amorphous phase of InGaZnO4 (270 K/ps quench), O atom (neighbours Ga at 1.78 Å (which has 4 O), Ga at 1.95 Å (5 O), Ga at 1.96 Å (5 O)), pristine, quenched model 7 by HSE06 ΔSCF on r²SCAN geometries (remark: not checked against measurements; a learned potential made the glass) → core-level O 1s binding-energy shift (relative to its element's mean in the defect-free film) -0.12 eV